DFT results

formula  space group  functional  result
Lu2Zr2O7  C2/m  r²SCAN  average Bader volume per Lu atom 12.9 Å^3; average Bader volume per Zr atom 11.6 Å^3; average Bader volume per O atom 17.8 Å^3
C7H8Br2Pd  Pnma  r2SCAN+rVV10 shifted to the HSE06 gap  direct optical absorption onset E_onset at 1 μm⁻¹ 3.23 eV; computed onset–gap separation (E_onset − E_gap) 0.11 eV; direct optical absorption onset E_onset at 10 μm⁻¹ 3.49 eV; direct absorption coefficient at 589 nm 0.00 per μm; η_max of an ideal 0.5 μm thick solar cell (direct transitions only) 2.6 %